compound; space group; theory; computed band gap [eV]
Mn5Co4Ru; P4/mmm, tetragonal; r²SCAN; 0.00